[r2SCAN+rVV10] SnTlCsSe3 [Cmc21, orthorhombic]: theoretical density = 5.67 g/cc, energy relative to the most stable decomposition products = 53 meV atom⁻¹, cohesive energy (E_coh) = 3.19 eV/atom
[DFT (r2SCAN)] Ni4CuAl8 [R-3m]: mean atomic volume = 14.0 Å³/atom